Calculated properties

| Crystal | Case | Method | Remark | Quadrupole coupling C_Q of ¹¹⁵In [MHz] |
|---|---|---|---|---|
| low-density a-InGaZnO<sub>4</sub> (ρ = 5.24 g/cm³) | In atom (bonded to 5 O at 2.03 to 2.18 Å), melt-quench model no. 4, without defects | HSE06 on r²SCAN geometries | such values missed their lab check, which had only other elements; a learned potential made the glass | -180 |